Calculated properties

Q: What does HISS + one-dimensional multiphonon theory with HSE06 coupling give for Mg on Si's site in 3C-SiC [F-43m] (net spin 3 μB at charge +1 and 2 μB at charge 0) (remark: the carrier changes its orbital on the way; from an extrapolated curve; other routes probably dominate; such values missed their lab check badly, and real capture can be far faster)?
A: The direct multiphonon capture cross-section at 300 K (electron capture at charge +1) is 2.5e-23 cm².

Task: estimate the DD-r²SCAN + one-dimensional multiphonon theory with HSE06 coupling result for Sr on Ga's site in β-Ga2O3 [C2/m] (on the Ga site with 6 O neighbours at a mean 2.00 Å, net spin 1 μB at charge 0 and 0 μB at charge -1) (remark: the same atoms are lower as another defect; the host also self-traps holes; from an extrapolated curve; near or past the s-wave limit, so it only shows fast capture; such values missed their lab check badly, and real capture can be far faster).
Answer: direct multiphonon capture cross-section at 300 K (hole capture at charge -1) 3.2e-14 cm²

Q: What does r²SCAN + one-dimensional multiphonon theory with HSE06 coupling give for Mg on Sn's site in rutile SnO2 [P42/mnm] (net spin 1 μB at charge -1 and 0 μB at charge -2) (remark: other routes probably dominate; such values missed their lab check badly, and real capture can be far faster)?
A: The direct multiphonon capture cross-section at 300 K (electron capture at charge -1) is 1.5e-24 cm².